{"formula": "aqueous Si-Ge scission with HF as the etching species (Si(GeH3)(OH)2-GeH3 cluster for SiGe)", "case": "no extra explicit H2O, [etchant] = 1 M, direct route, no adduct", "xc": "ωB97M-V/C-PCM//B3LYP-D4", "remark": "this method missed its lab check; ωB97M-V's barriers for Ge and SiGe are far above those from measured etch rates", "Δ‡G at 25 °C (greatest increase from the reactants or any preceding local minimum) [kJ mol⁻¹]": 164.1, "log10 of the pseudo-first-order Eyring rate constant per bond in s⁻¹ at 25 °C and 1 mol/L etchant": -16.0}
{"formula": "ruthenium (10-10) surface, bare before adsorption, with 2.2 × 10¹⁴ Br atoms/cm² adsorbed", "case": "surface area of 0.92 nm² per cell", "xc": "r2SCAN+rVV10", "remark": "from a provisional projection; its electronic state is in doubt; r2SCAN+rVV10's magnetism here may be an artefact", "ICOHP(Br-Ru), mean for added Br bonded to 2 Ru [eV]": -2.32, "average Br–Ru ICOBI of added Br atoms coordinated to 2 Ru": 0.38}
{"formula": "Zn2SnO4 (P4122) with Ga on 6.25% of the Zn sites (1.5×10²¹ cm⁻³)", "case": "periodic array of neutral dopants, site beside 6 O, at the undoped r2SCAN lattice, site symmetry 2, no spin-orbit coupling", "xc": "TASK on r2SCAN geometries", "remark": "the same calculation in HSE06 missed its lab check; another form is close in energy, and other methods may prefer it", "εF − εv [eV]": 4.107, "increase in the optical gap ΔEg,opt [eV]": 1.213, "optical effective mass of the conduction electrons [m0]": 0.485, "Drude plasma frequency [eV]": 2.10}
{"formula": "gallium zinc oxide (amorphous, 5 Ga per 1 Zn)", "case": "O atom (bonded to 3 Ga; 2.45 Å from the defect) at an O vacancy holding one H (charge +1; as H on metal; the missing O was bonded to 3 Ga; nearest metals Ga at 1.6 Å, Ga at 2.0 Å, Ga at 3.0 Å, Ga at 3.1 Å and Zn at 3.3 Å)", "xc": "DFT (r2SCAN)", "remark": "not checked against measurements; a learned potential made the glass; includes a lasting rearrangement of the glass; without the cell's charged background, about 0.2 eV higher per unit of positive charge; with the core hole its sign may differ", "O 1s binding energy shift in the initial-state approximation, relative to the O mean in the pristine film [eV]": 0.42, "O 1s binding energy shift in the initial-state approximation, relative to the same atom without the defect [eV]": 0.07}
{"formula": "SbBr3 as a crystalline solid", "case": "crystalline molecular solid, Pnma symmetry, primitive-cell Z = 4", "xc": "rev-vdW-DF2", "remark": "the crystal's vibrations may need more k-points", "frequency of the lowest optical mode at the Γ point [cm-1]": 22}
{"formula": "hydroxylated m-ZrO2(-111) slab with 4.5 bridge-bonded OH per nm² of surface", "case": "surface O atom (bonded to H and Zr; accepting an H bond from O; 0.4 Å above the adsorbate-free surface's top heavy atom) beside intact adsorbed H2O2, θ = 0.75 nm⁻²", "xc": "PBEsol ΔSCF on r2SCAN+rVV10 geometries", "remark": "its lab check passed, but had no case like this; at best metastable, as a reacted form is lower; a bond of the surface opens", "EB(O 1s) (adsorbate-free surface E_vac = 0, calibrated to one experimental line) [eV]": 536.03, "O 1s binding energy shift relative to the substrate peak [eV]": 1.20}
{"formula": "adsorbed iodine atom on a rhodium (111) surface already bearing 1.9 acetylacetonate groups per square nanometer", "case": "1.57 nm² cell, acac: acetylacetonate", "xc": "rev-vdW-DF2", "shortest I–Rh bond length between adsorbate and surface [Å]": 2.67}
{"formula": "SiH2Cl adsorbed on Si-terminated CoSi2(111) precovered with 2.7 Me-amd per nm²", "case": "1.49 nm² cell, Me-amd: N,N'-dimethylacetamidinate", "xc": "rev-vdW-DF2", "remark": "this method missed its lab check on clean surfaces; the layer has a lower arrangement that the search missed", "formation energy w.r.t. SiH4(g) + HCl(g) + H2(g) [eV]": -2.19}
{"formula": "surface reaction AlH(CH3)2* → AlH(CH3)* + CH3* over Al-terminated θ-CuAl2(001) pre-covered by 2.2 adsorbed dmap per square nanometre", "case": "1.83 nm² cell, dmap: 1-dimethylamino-2-propoxide", "xc": "harmonic transition-state theory on optB88-vdW//rev-vdW-DF2", "remark": "the same calculation in rev-vdW-DF2 missed its lab check on clean surfaces' barriers; the layer rearranges into a higher form than its reference, and a lower one may exist; the surface itself rearranges", "decadic logarithm of the forward rate coefficient in s⁻¹ at 200 °C": 4.0, "decadic logarithm of the forward rate coefficient in s⁻¹ at 300 °C": 5.6, "decadic logarithm of the forward rate coefficient in s⁻¹ at 400 °C": 6.8}
{"formula": "extra Co atom in low-density amorphous SiO2", "case": "total charge 0, sample mean over the set of cells", "xc": "HSE06 on r2SCAN geometries", "remark": "not checked against measurements; the glass is a bond-switching model; an electronic state is unsure", "energy barrier to migrate 10 Å from the most stable site [eV]": 1.03}
{"formula": "GaN with Si3N4 films on its polar faces", "case": "N atom (bonded to 3 Si at 1.69 to 2.08 Å; 2.3 Å from the defect's centre; 3.1 Å into the amorphous Si3N4 from the interface at the N face (000-1) of GaN) at interstitial H (charge -1; 1.0 Å into the amorphous Si3N4 from the interface at the N face (000-1) of GaN) in a stack", "xc": "HSE06 ΔSCF", "remark": "atoms' shifts narrowly missed their lab check; one small model of the interface", "defect-induced shift in the N 1s binding energy of the same atom [eV]": -1.70}
{"formula": "InGaZnO4 (amorphous)", "case": "O vacancy holding one H (charge 0; as H on metal; the missing O was bonded to 3 In and 1 Zn; nearest metals Zn at 1.8 Å, In at 2.2 Å, In at 2.4 Å, In at 2.4 Å and Ga at 3.7 Å)", "xc": "hybrid DFT (HSE06)", "remark": "not checked against measurements; a learned potential made the glass; a separate and much higher structure than the next lower charge's; it may ionize in a larger cell", "energy relative to the average of the states with one more and one fewer electron (positive means this form is never stable) [eV]": 1.81}
{"formula": "CO adsorbed on Ru/Si-terminated CsCl-type RuSi(110) precovered with 6.2 CO per nm²", "case": "0.97 nm² cell", "xc": "optB88-vdW//rev-vdW-DF2", "remark": "the same calculation in rev-vdW-DF2 missed its lab check on clean surfaces", "adsorption energy E_ads (negative = bound) [eV]": -1.32, "change in adsorption energy relative to the clean surface (positive = weaker binding) [eV]": 0.39}
{"formula": "the aqueous cleavage of the Hf-O bond of HfF3-OHf(OH)3 (a cluster model of HfO2) by H2O2 (keeping its O-O bond)", "case": "3 further explicit waters, etchant at 1 mol/L, a path on which the metal first binds the new group", "xc": "r2SCAN-D4/SMD//B3LYP-D4", "remark": "this method missed its lab check; in ωB97M-V/SMD it lies below a neighboring minimum, so is no barrier from that side; includes the metal's uptake of water; the metal may hold too few waters; forms with a further bridge, which can be much lower, were left out", "G(TS3, H transfer) − G(isolated reactants) at 25 °C [kJ mol⁻¹]": -142.5}
{"formula": "rutile GeO2", "sg": "P42/mnm", "case": "Cr on Ge's site, charge -1, spin 3/2, about D2h symmetry, nucleus: Ge with 6 O at 1.84 to 1.92 Å, 2.86 Å from the atom with the most spin, mean of 2 alike", "xc": "PBEsol on HSE06 geometries", "remark": "the isotropic part lacks core polarization", "isotropic component of the germanium-73 hyperfine tensor [MHz]": -10.5, "⁷³Ge dipolar hyperfine constant T (A∥ = a_iso + 2T) [MHz]": -0.16}
{"formula": "Si(100)-2×1 slab with the dangling bond of every dimer atom saturated by one H", "case": "reaction Si-H* + InEt3 → Si-InEt2* + C2H6 (ligand exchange on a hydrogen-ended surface), in-plane supercell area of 1.18 nm²", "xc": "RPBE//r2SCAN+rVV10", "remark": "not checked against measurements", "E(pre-reaction complex) − E(surface) − E(gas-phase reactant) [eV]": 0.43, "reaction energy with reactants and products at infinite separation [eV]": -0.84, "final-state energy with the by-product desorbed, referenced to the isolated reactants (best site found) [eV]": -0.77, "ΔE_rxn from separated reactants to products still adsorbed on the surface [eV]": -0.49, "desorption energy of the gas-phase product [eV]": -0.35}
{"formula": "monoclinic hafnium oxide", "sg": "P2_1/c, no. 14", "case": "complex formed by an yttrium-on-hafnium substitution and a carbon-on-oxygen substitution (YHf–CO), most stable configuration of each charge state", "xc": "DFT (r2SCAN)", "remark": "the supercell may bias an open shell's anisotropy; not checked against measurements", "P_min (q = +2, EF at VBM), lowest principal value of the elastic dipole tensor Pij (P > 0 for expansion) [eV]": -1.2, "elastic dipole P_mid (intermediate eigenvalue, positive for outward expansion of the crystal), charge +2, EF = VBM [eV]": 11.2, "maximum eigenvalue of the elastic dipole tensor Pij for q = +2 and EF = E_VBM (positive = expansive) [eV]": 12.9}
{"formula": "TiN (titanium nitride)", "sg": "Fm-3m, no. 225", "case": "ordered alloy with V on 1 of 8 Ti sites, neutral Ti7VN8 cell of symmetry Fm-3m, in tension along [100], other stresses relaxed", "xc": "DFT (r2SCAN)", "strain perpendicular to both the pulling direction and [010] at 1% axial extension [%]": -0.2, "strain perpendicular to both the pulling direction and [010] at 2.5% axial extension [%]": -0.4, "strain perpendicular to both the pulling direction and [010] at 5% axial extension [%]": -0.8, "strain perpendicular to both the pulling direction and [010] at 7.5% axial extension [%]": -1.1, "strain perpendicular to both the pulling direction and [010] at 10% axial extension [%]": -1.4, "strain perpendicular to both the pulling direction and [010] at 12.5% axial extension [%]": -1.8}
{"formula": "amorphous In-Ga-Zn oxide (In:Ga:Zn = 1:3:6)", "case": "O atom (bonded to 1 Ga and 2 Zn; to 1 Ga and 3 Zn without the defect; 3.26 Å from the defect) at interstitial H (charge -1; as H on metal; nearest metals Zn at 1.7 Å, Zn at 1.7 Å, Ga at 2.9 Å, Zn at 3.1 Å and Ga at 3.4 Å)", "xc": "HSE06 on r2SCAN geometries", "remark": "such values missed their lab check; a learned potential made the glass; usually not the lowest form at this charge", "C_Q(¹⁷O) [MHz]": 4.96}
{"formula": "InP", "sg": "P63mc", "case": "wurtzite structure, in tension along [0001], other stresses relaxed", "xc": "DFT (PBEsol)", "remark": "the same calculation in r2SCAN missed its lab check", "ideal tensile strength (first maximum of the true stress) [GPa]": 12.6}
{"formula": "alpha-cristobalite SiO2 (101) surface carrying 4.9 × 10¹⁴ single silanols/cm²", "case": "band of the Si-O stretch of OH bonded to Hf and Si (one mode per cell) at the reacting site after the step Hf-O-H* + AlMe3 → Hf-O-AlMe2* + CH4 (earlier: HfCl4 binds at O-H and loses Cl as HCl, then H2O replaces the grafted group's Cl with OH, releasing HCl (three times)), in-plane cell area of 1.6 nm²", "xc": "DFT (PBEsol)", "remark": "not checked against measurements; the product may have lower forms; rough, from few k-points", "IR band intensity per simulation cell (sum over both field directions parallel to the surface) [km/mol]": 300}
{"formula": "reactant adduct in the vapor-phase protolysis step Nb(CH3)3Cl2 + HCOOH → Nb(HCOO)(CH3)3Cl + HCl", "case": "multiplicity = 1", "xc": "ωB97X-D3(BJ)", "separation of the hydrogen and chlorine atoms between which the reaction forms a bond [Å]": 2.14, "Mayer bond order of the H–Cl bond formed in the reaction": 0.13}
{"formula": "4H polytype SiC(11-20), adsorbed Cl coverage 18.6 nm⁻² on the initially clean surface", "case": "removal of one surface atom as SiCl4(g), surface area of 1.07 nm² per cell", "xc": "r2SCAN+rVV10", "remark": "not checked against measurements; a rebuilt layer, which a real surface needn't reach; an upper bound", "E_removal (easiest site found, any ligands from the surface) [eV]": -1.01}
{"formula": "SiBrCl2(ads) → SiCl2(ads) + Br(ads) on tetragonal MoSi2(110) (Mo/Si termination)", "xc": "optB88-vdW//rev-vdW-DF2", "remark": "the same calculation in rev-vdW-DF2 missed its lab check", "activation barrier relative to the adsorbed reactant [eV]": 0.00}